According to rev-vdW-DF2, a parallel two-layer stack with GaS (AbbA sites) below and PtS2 (CaB sites) above (stacking notation starts at the bottom, capitals mark anions, common in-plane lattice imposed on the layers) (remark: not checked against measurements) has an electrostatic potential difference (vacuum above minus vacuum below) of -108.6 mV, a frequency of the shearing vibration between rigid layers of 17.1 1/cm and a layer-breathing mode (LBM) frequency for rigid layers of 30.1 1/cm.